Crystal, Case, Functional, Remark, Net Al growth per cycle (400 °C) [atoms/nm²], Net Ru growth per cycle (400 °C) [atoms/nm²]
"thermal ALD of RuAl on Al-terminated RuAl(100) from RuCp2, then Al(CH3)3", "doses: 10 Pa for 2 s then 100 Pa for 10 s, with 5 s purges", a mean-field microkinetic model on r2SCAN+rVV10//rev-vdW-DF2 (worse than guessing on published processes), "this model missed its lab check; the model has no sink for the precursor's carbon, so any that stays limits growth; the cycles deposit an excess of the co-reactant's metal, with solid C favoured; the co-reactant alone keeps depositing its own metal", 67, 0.039